Q: What does DFT (r2SCAN) give for B diffusion in fcc Ir along the Σ3 (111) symmetric tilt grain boundary with tilt axis [1-10] (remark: this method missed its lab check)?
A: The E(substitutional B) − E(most stable B state there) is 0.46 eV and the ΔE(B_i) relative to the most stable B state there is 0.00 eV.

Task: estimate the DFT (r2SCAN) result for B diffusion along the (20-21)[1-210] symmetric tilt grain boundary in hcp Ru (remark: this method missed its lab check).
Answer: E(substitutional B) − E(most stable B state there) 0.93 eV and ΔE(B_i) relative to the most stable B state there 0.00 eV